First-principles data

DFT (r2SCAN) run on Ba6YCu3 in P-3m1, trigonal finished: density = 4.17 g/cm³, cohesive energy = 2.89 eV/atom, states at Fermi level = 0.69 per eV per atom
DFT (r2SCAN) run on LuPtSi2 in Immm, orthorhombic finished: density = 10.18 g/cm³, energy above competing phases = -20 meV/atom, cohesive energy = 5.82 eV/atom, states at Fermi level = 0.21 per eV per atom
DFT (r2SCAN) run on Fe2RhP in I-4, tetragonal finished: density = 8.18 g/cm³, cohesive energy = 4.89 eV/atom, states at Fermi level = 0.551 per eV per atom
DFT (r2SCAN) run on LaNi2Si2 in I4/mmm, tetragonal finished: density = 6.37 g/cm³, cohesive energy = 5.29 eV/atom, states at Fermi level = 0.71 per eV per atom
DFT (r2SCAN) run on Ba3Er4O9 in R3 finished: density = 7.70 g/cm³, energy above competing phases = -1 meV/atom
DFT (r2SCAN) run on UTi4N5 in R-3m, rhombohedral finished: density = 8.05 g/cm³, energy above competing phases = 22 meV/atom, cohesive energy = 6.65 eV/atom, states at Fermi level = 0.50 per eV per atom
r²SCAN+rVV10 run on La2O2Se in P-3m1, trigonal finished: density = 6.27 g/cm³, energy above competing phases = -113 meV/atom, cohesive energy = 6.80 eV/atom
DFT (r2SCAN) run on LiCr2F6 in P42nm, tetragonal finished: density = 3.71 g/cm³, energy above competing phases = 22 meV/atom, cohesive energy = 4.53 eV/atom
DFT (r2SCAN) run on TlGeI3 in R3m, rhombohedral finished: density = 4.93 g/cm³, energy above competing phases = 44 meV/atom, cohesive energy = 2.39 eV/atom
r²SCAN+U run on CrO2 in Pnma finished: density = 4.47 g/cm³, energy above competing phases = 76 meV/atom, states at Fermi level = 0.14 per eV per atom [measured: CrO2 (rutile, P42/mnm): density = 4.89 g/cm³ (X-ray density)]
DFT (r2SCAN) run on Mn3FeIr6 in P4/mmm finished: density = 16.73 g/cm³, cohesive energy = 6.01 eV/atom, states at Fermi level = 0.675 per eV per atom
DFT (r2SCAN) run on LiMgF3 in Pna21, orthorhombic finished: density = 3.01 g/cm³, cohesive energy = 4.72 eV/atom